formula & case & functional & remark & result \\
\hline
gas-phase reaction Li(dmap) → Li + dmap & dmap: 1-dimethylamino-2-propoxo & PBE0-D3(BJ) & not checked against measurements & enthalpy of bond dissociation at 298 K 384.9 kJ/mol; reaction entropy at 298 K and 1 bar 136 J/(mol K) \\
Ru(0001) with an adatom & reaction Ru(HCOO)* + HCOOH(g) → Ru(HCOO)2* + 0.5 H2(g) at the added Ru atom (originally bonded to 3 Ru), surface unit cell of 1.57 nm² & r2SCAN+rVV10 & not checked against measurements; its electronic state is in doubt & ΔE_rxn for the ligand-uptake step -1.32 eV \\
wurtzite AlN with In on 33.3% of the cation sites & (0001) film at +1% biaxial strain, one quasi-random Al32In16N48 cell & DFT-PBEsol & not checked against measurements & low-frequency dielectric constant for E ⊥ c, clamped cell 9.92; static relative permittivity εr along c at constant strain 11.40 \\
H atom transfer from adsorbed CH2CNH to the Si-terminated TaSi2(10-12) surface, leaving CH2CN* & - & RPBE//rev-vdW-DF2 & - & activation energy from the adsorbed reactant 1.32 eV; apparent activation energy relative to the gas-phase reactant -0.12 eV \\
amorphous indium gallium zinc oxide with an atomic ratio of In:Ga:Zn = 2:3:1 & 13 non-hydroxyl O atoms (those within 4 Å of the defect) at interstitial H (charge -1; as a hydroxyl; nearest metals Ga at 2.5 Å, Ga at 2.7 Å, In at 2.8 Å, In at 3.0 Å and Ga at 3.2 Å) & DFT-r2SCAN & not checked against measurements; a learned potential made the glass; it may ionize in a larger cell; metals trap two of the electrons, and in HSE06 such forms are almost never as stable as charge +1; without the cell's charged background, about 0.2 eV higher per unit of positive charge & average initial-state O 1s BE shift vs. the same atoms in the defect-free cell -0.13 eV \\
sapphire (Al2O3) & O_i–Ga_Al complex, net charge -2 e & DFT-r2SCAN & such values missed their lab check & initial-state O 1s BE shift vs. pristine bulk (one atom, 3.7 Å from defect center) -0.67 eV; initial-state O 1s BE shift vs. pristine bulk (one atom, 3.8 Å from defect center) -1.13 eV; O 1s binding-energy shift from the defect-free crystal in the initial-state approximation (average of 2 atoms 4.4 Å from the defect center) -1.02 eV; initial-state O 1s BE shift vs. pristine bulk (one atom, 5.7 Å from defect center) -1.09 eV; initial-state O 1s BE shift vs. pristine bulk (one atom, 5.9 Å from defect center) -1.06 eV \\
gas-phase reaction BCl3 + NH3 → BCl2(NH2) + HCl & - & transition-state theory on ωB97M-V//PBE0-D3(BJ) & not checked against measurements; the barrier from the reactants' complex may be much higher & decadic logarithm of the rate per molecule (s⁻¹) at T = 200 °C with 100 Pa of the co-reactant 0.6; decadic logarithm of the rate per molecule (s⁻¹) at T = 300 °C with 100 Pa of the co-reactant 1.0; decadic logarithm of the rate per molecule (s⁻¹) at T = 400 °C with 100 Pa of the co-reactant 1.3 \\
low-cristobalite SiO2(101) with surface fluorine at an areal density of 4.9 nm⁻² & Al atom (bonded to 2 C and Cl, and to F of the surface) of intact adsorbed AlMe2Cl, coverage = 0.61/nm2 & r2SCAN on r2SCAN+rVV10 geometries & - & atoms-in-molecules (AIM) charge on Al in the ground state 2.31 e; Bader charge on core-ionised Al, counting the hole's positive charge 2.40 e; core-hole-induced increase in the adsorbate's Bader electron count (overestimates CT) 0.08 \\